{"compound": "Y3ZrN4", "space_group": "C2/m", "method": "DFT (r2SCAN)", "bulk modulus [GPa]": 191}
{"compound": "Sc2MoGe2", "space_group": "P4/mbm", "system": "nonmagnetic calculation", "method": "DFT (r2SCAN)", "bulk modulus [GPa]": 126}
{"compound": "NaTl5Pb5", "space_group": "Cm", "method": "DFT (r2SCAN)", "bulk modulus [GPa]": 33}
{"compound": "ordered Hf0.25Ti0.75N", "space_group": "Pm-3m", "method": "DFT (r2SCAN)", "bulk modulus [GPa]": 287}
{"compound": "La2GaP", "space_group": "Cmcm", "method": "DFT (r2SCAN)", "bulk modulus [GPa]": 62}
{"compound": "Zr4BN3", "space_group": "Pm-3m", "method": "DFT (r2SCAN)", "bulk modulus [GPa]": 234}
{"compound": "CuRh2Se4", "space_group": "Fd-3m", "method": "r²SCAN+rVV10", "bulk modulus [GPa]": 106}
{"compound": "Ca4Pd5P5", "space_group": "Cmcm", "method": "r²SCAN+rVV10", "bulk modulus [GPa]": 103}